DFT results

Q: What does B2GP-PLYP-D3(BJ)//ωB97X-D3(BJ) give for gaseous WH2F2⁻ (quartet, anion of: difluorodihydridotungsten) (remark: a ground state's spin is unsure)?
A: The ΔE_elec (doublet − quartet) is 0.10 eV.